Calculated properties

Q: What does r2SCAN give for Pb substituting for Na (Pb_Na) in tetragonal Cs1 Na2 S4 Ta1 (No. 121) (1 in 8)?
A: The total magnetization of the cell is 1 Bohr magnetons and the largest single-site spin moment (m_max) is 0.303 Bohr magnetons.

Task: estimate the HSE06 result for Cl substituting for Te (site 1 of 3) in MgCd5Te6 (P-4m2) (1 in 12) (remark: doubtful).
Answer: total magnetization of the cell 0.000 Bohr magnetons and largest single-site spin moment (m_max) 0.000 Bohr magnetons

Task: estimate the HLE17 result for Se substituting for Cl (Se_Cl) (6-fold site) in tetragonal Cl5 Cs2 In1 (No. 123) (1 in 20).
Answer: total magnetization of the cell 1 Bohr magnetons and largest single-site spin moment (m_max) 0.557 Bohr magnetons

Task: estimate the r2SCAN+rVV10 result for P substituting for O (next to 1 Ga and 2 Ge) in α-Ga4GeO8 (C2/m) (1 in 24).
Answer: total magnetization of the cell 1 Bohr magnetons and largest single-site spin moment (m_max) 0.437 Bohr magnetons

Q: What does LDA give for a neutral F monovacancy (V_F) (next to 2 Mn) in triclinic F2 Mg1 Mn2 O8 P2 (No. 1) (30-atom cell)?
A: The total magnetization of the cell is 17 Bohr magnetons and the largest single-site spin moment (m_max) is 4.758 Bohr magnetons.

Task: estimate the BEEF-vdW result for Mo substituting for Ga (Mo_Ga) (site 2 of 2) in monoclinic Ca1 Ga4 O7 (No. 15) (1 in 16).
Answer: total magnetization of the cell 1.074 Bohr magnetons

Task: estimate the GAM result for Pd substituting for Y in M-YTaO4 (C2/c) (1 in 4).
Answer: total magnetization of the cell 1 Bohr magnetons and largest single-site spin moment (m_max) 0.572 Bohr magnetons

Task: estimate the r2SCAN+rVV10 result for Al substituting for vanadium (Al_V) in alpha-V2O5 (No. 59) (1 in 8).
Answer: total magnetization of the cell 2 Bohr magnetons and largest single-site spin moment (m_max) 1.406 Bohr magnetons

Q: What does r2SCAN give for a neutral As-on-Al antisite (site 4 of 7) in Al7P6As (R3m) (56-atom cell)?
A: The total magnetization of the cell is 0.000 Bohr magnetons and the largest single-site spin moment (m_max) is 0.000 Bohr magnetons.

Task: estimate the TASK result for Sb substituting for Si (Sb_Si) in HP-clinoenstatite MgSiO3 (25% Sb).
Answer: total magnetization of the cell 0.995 Bohr magnetons and largest single-site spin moment (m_max) 0.250 Bohr magnetons

Q: What does PBEsol give for Ti substituting for Fe in LiFeW2O8 (C2/c) (1 in 4) (remark: not the ground state)?
A: The total magnetization of the cell is 14 Bohr magnetons and the largest single-site spin moment (m_max) is 3.708 Bohr magnetons.

Q: What does HSE06 give for Zr substituting for Gd (Zr_Gd) in monoclinic Cl1 Gd1 H2 O2 (No. 11) (1 in 4)?
A: The total magnetization of the cell is 22 Bohr magnetons and the largest single-site spin moment (m_max) is 6.957 Bohr magnetons.

Task: estimate the LDA result for a neutral Cl interstitial in MnNiCl6 (P-31m) (24-atom cell).
Answer: total magnetization of the cell 16 Bohr magnetons and largest single-site spin moment (m_max) 3.501 Bohr magnetons

Q: What does PBEsol give for a neutral F monovacancy (V_F) in orthorhombic Cl1 Cs1 F2 (No. 58) (32-atom cell)?
A: The total magnetization of the cell is 1 Bohr magnetons and the largest single-site spin moment (m_max) is 0.450 Bohr magnetons.

Q: What does RS-DDH give for S substituting for Br (S_Br) in monoclinic Br2 Se2 Zr1 (No. 12) (1 in 12)?
A: The total magnetization of the cell is 0.997 Bohr magnetons and the largest single-site spin moment (m_max) is 0.233 Bohr magnetons.

Task: estimate the PBEsol+U result for the neutral Li interstitial (Li_i) in trigonal As1 Ba1 O6 V1 (No. 149) (27-atom cell).
Answer: total magnetization of the cell 1 Bohr magnetons and largest single-site spin moment (m_max) 0.400 Bohr magnetons

Task: estimate the r2SCAN+D3(BJ)-ATM result for a neutral H monovacancy (V_H) (site 1 of 2) in monoclinic Cu1 H2 K1 (No. 12) (32-atom cell).
Answer: total magnetization of the cell 1 Bohr magnetons and largest single-site spin moment (m_max) 0.028 Bohr magnetons

Q: What does r2SCAN+rVV10 give for S substituting for N (S_N) (site 4 of 6) in trigonal Al3 Ga2 N6 Sc1 (No. 156) (1 in 18)?
A: The total magnetization of the cell is 1 Bohr magnetons and the largest single-site spin moment (m_max) is 0.059 Bohr magnetons.

Task: estimate the PBEsol result for Fe substituting for Mg in MgLa2GeO6 (R-3) (1 in 4).
Answer: total magnetization of the cell 4 Bohr magnetons and largest single-site spin moment (m_max) 3.384 Bohr magnetons

Q: What does r2SCAN give for Be substituting for Ga (Be_Ga) (4-fold site) in β-Ga2O3 (No. 12) (1 in 16)?
A: The total magnetization of the cell is 1 Bohr magnetons and the largest single-site spin moment (m_max) is 0.680 Bohr magnetons.

Q: What does r2SCAN+D3(BJ) give for Na substituting for Zn (Na_Zn) in wurtzite ZnS (No. 186) (1 in 18) (remark: doubtful)?
A: The total magnetization of the cell is 0.248 Bohr magnetons and the largest single-site spin moment (m_max) is 0.028 Bohr magnetons.

Q: What does MS-B86bl give for Ir substituting for Si (Ir_Si) (site 2 of 2) in kyanite (Al2SiO5) (No. 2) (1 in 4)?
A: The total magnetization of the cell is 1 Bohr magnetons and the largest single-site spin moment (m_max) is 0.644 Bohr magnetons.

Q: What does r2SCAN give for a neutral Ga monovacancy (V_Ga) (site 2 of 2) in monoclinic Al1 Ga3 N6 Sc2 (No. 10) (24-atom cell)?
A: The total magnetization of the cell is 2.917 Bohr magnetons and the largest single-site spin moment (m_max) is 0.321 Bohr magnetons.

Q: What does PBEsol give for Zr substituting for Nb (Zr_Nb) in pyrochlore KNbO3 (1 in 8)?
A: The total magnetization of the cell is 0.963 Bohr magnetons and the largest single-site spin moment (m_max) is 0.055 Bohr magnetons.

Task: estimate the PBEsol result for Mo substituting for Sb (Mo_Sb) in trigonal Cd1 O6 Sb2 (No. 162) (1 in 6).
Answer: total magnetization of the cell 0.925 Bohr magnetons and largest single-site spin moment (m_max) 0.589 Bohr magnetons

Q: What does r2SCAN+D3(BJ)-ATM give for a neutral Lu monovacancy (V_Lu) in double perovskite Sr2LuNbO6 (40-atom cell)?
A: The total magnetization of the cell is 3 Bohr magnetons and the largest single-site spin moment (m_max) is 0.515 Bohr magnetons.

Task: estimate the LDA result for Cu substituting for Zn in RbNaZnS2 (C2/c) (1 in 6).
Answer: total magnetization of the cell 1 Bohr magnetons and largest single-site spin moment (m_max) 0.347 Bohr magnetons

Task: estimate the r2SCAN result for a neutral O interstitial (O_i) in orthorhombic Cu1 Mo1 O4 (No. 63) (36-atom cell).
Answer: total magnetization of the cell 6 Bohr magnetons and largest single-site spin moment (m_max) 0.712 Bohr magnetons

Task: estimate the N12 result for Sb substituting for Se (Sb_Se) (4-fold site) in monoclinic Cd3 Pb1 Se2 Te2 (No. 8) (1 in 8) (remark: doubtful).
Answer: total magnetization of the cell 0.332 Bohr magnetons and largest single-site spin moment (m_max) 0.035 Bohr magnetons

Q: What does rVV10 give for Se substituting for I (Se_I) (site 2 of 3) in hexagonal I7 Ta3 Te1 (No. 186) (1 in 28)?
A: The total magnetization of the cell is 1 Bohr magnetons and the largest single-site spin moment (m_max) is 0.223 Bohr magnetons.

Q: What does r2SCAN give for Be substituting for Al (next to 2 As and 2 P) in InAl3P2As2 (P-4m2) (1 in 12) (remark: doubtful)?
A: The total magnetization of the cell is 0.406 Bohr magnetons and the largest single-site spin moment (m_max) is 0.055 Bohr magnetons.

Task: estimate the LDA result for a neutral Cl monovacancy (V_Cl) (site 2 of 2) in monoclinic Cl2 Mo1 O2 (No. 9) (30-atom cell).
Answer: total magnetization of the cell 1 Bohr magnetons and largest single-site spin moment (m_max) 0.558 Bohr magnetons